DFT results

## YNi4Ge2 (P42/mnm)
r2SCAN, Reuss's bound at 300 K results
Reuss bulk modulus at 300 K by r2SCAN: 146.9 GPa

## orthorhombic iridium monosilicide
DFT (LDA) results
bulk modulus: 239 GPa

## SrZnF4 (I41/a)
DFT-HSE06 results
theoretical least direct gap: 7.61 eV

## triclinic ordered Sr0.125Ca0.875Zn3O4 (P1, No. 1)
B3LYP results
density: 4.66 g/cm³
energy above competing phases: 86 meV/atom

## orthorhombic Al2 Cu4 La1 (Pnma, No. 62)
DFT (LDA) results
volume: 15.0 Å³/atom

## (110) B2 RhIn surface
DFT-r2SCAN results
remark: on (110), nearest to Rh
barrier to splitting adsorbed H2O in r2SCAN: 0.97 eV
barrier to splitting gaseous H2O in r2SCAN: 0.68 eV
energy of H2O's fragments side by side in r2SCAN: -0.31 eV
transition-state energy for splitting H2O in r2SCAN: 0.681 eV

## monoclinic Ag1 Te2 (C2/m, No. 12)
r2SCAN+rVV10 results
shear modulus: 16 GPa
Young's modulus: 44 GPa

## tetragonal Co1 H5 Li4 (I4/m, No. 87), face: (0 0 1)
r2SCAN, with faces that a learned potential relaxed and DFT didn't results
formation energy of a 5 nm particle, from slabs that a learned potential relaxed and DFT didn't: -0.347 eV per atom

## Ba4Ta2O9 (P-62m)
DFT-HSE06 results
energy of formation: -3.03 eV/atom

## rhombohedral magnesium zirconate (R3c, No. 161), point defect O_i
the study of a defect (r2SCAN, against HSE06's band edges) results
defect's formation energy in mid-gap, under the growth that favours it: 2.34 eV
interstitial's formation energy in mid-gap, from its element: 1.24 eV

## trigonal Pb1 Sb4 Te7 (P-3m1, No. 164)
DFT-HSE06 results
theoretical band gap: 0.33 eV

## (110) pseudobrookite-type Sc2TiO5 surface
DFT-r2SCAN results
ionization energy: 6.44 eV

## tetragonal Ag1 Te1 Tl1 (I4/m, No. 87)
DFT-HSE06 results
theoretical band gap: 1.45 eV

## trigonal Co1 Fe1 Ga1 (P-3m1, No. 164)
DFT-r2SCAN results
density: 8.54 g/cm³
energy above competing phases: 75 meV/atom
cohesive energy: 4.21 eV/atom
states at Fermi level: 0.44 per eV per atom

## orthorhombic Au1 Na2 Sb1 (Cmcm, No. 63)
G0W0 with spin-orbit coupling results
theoretical band gap: 0.74 eV

## (001) tetragonal ordered Hg0.75Cd0.25S surface (I-42m, No. 121)
r2SCAN+rVV10 results
surface energy: 0.32 J/m2

## Mg3Ag6Ga (P4mm)
DFT-r2SCAN results
density: 7.45 g/cm³
energy above competing phases: 33 meV/atom
cohesive energy: 2.63 eV/atom
states at Fermi level: 0.28 per eV per atom

## monoclinic Ni1 Rh1 Sb6 (C2/m, No. 12), slab: large
DFT-r2SCAN results
adsorption energy of H by r2SCAN: -0.13 eV

## Hg3ZnS4 (P-43m), element: Zn
r2SCAN, initial state alone results
mean initial-state estimate of the Zn 2p3/2 binding energy: 1019.99 eV
range of the initial-state estimates of Zn 2p3/2 over the sites: 0.00 eV

## orthorhombic B4 Ni1 Tm1 (Pbam, No. 55)
RPBE results
adsorption energy of H by RPBE: -0.89 eV

## orthorhombic Ca1 Pt1 Zn2 (Cmcm, No. 63)
DFT-r2SCAN results
shear modulus: 23 GPa
Young's modulus: 60 GPa

## YIrSi3 (I4mm), (103) surface
DFT-r2SCAN results
surface energy: 1.54 J/m2

## (20-25) rhombohedral Al3 La2 Mg1 surface (R-3m, No. 166)
r2SCAN+rVV10 results
surface energy: 1.27 J/m2

## monoclinic Ca16 O32 Os1 Si7 (Cm, No. 8)
DFT-r2SCAN results
net moment: 0.07 μB/atom

## Zr16BC15 (Im-3m), no spin
DFT-r2SCAN results
density: 6.51 g/cm³
cohesive energy: 7.57 eV/atom
states at Fermi level: 0.142 per eV per atom

## (310) monoclinic Ag2 Cd1 S2 Se2 Si1 surface (C2, No. 5)
DFT-r2SCAN results
surface energy: 0.38 J/m2

## (010) orthorhombic Cu1 In5 Rh6 surface (Cmmm, No. 65)
the study of adsorption in HSE06 (starting from r2SCAN's structures) results
adsorption energy of H by HSE06: -0.60 eV
adsorption energy of CO by HSE06: -2.101 eV
adsorption energy of H less that of CO by HSE06: 1.50 eV

## triclinic As3 Cu1 Ge12 Si16 (P1, No. 1)
DFT-r2SCAN results
energy of formation: 0.03 eV/atom

## HfZr5C5 (C2/m)
DFT-r2SCAN results
bulk modulus: 204 GPa

## USb2O6 (C2/m)
r2SCAN+D4 results
exfoliation energy: 32.4 meV/Å²

## triclinic Ca3 Ga3 N5 (P-1, No. 2)
DFT-r2SCAN results
density: 4.37 g/cm³
energy above competing phases: 35 meV/atom
cohesive energy: 4.36 eV/atom

## monoclinic Mn6 O19 Sr7 (C2/m, No. 12)
DFT-HSE06 results
theoretical band gap: 3.74 eV